We ran r²SCAN on Si on Ga's site next to interstitial N in wurtzite GaN [P63mc] (charge +1, Cs symmetry, local vibrational mode: the highest of 11, mainly a stretch of N-N) and found that its KE(defect N)/KE(mode) is 0.56, its squared amplitude of the normalized mass-weighted eigenvector on one N atom at a distance of 1.35 Å from the defect N is 0.42 and its vibration angle of the defect's N atom with respect to the c-axis is 36 °.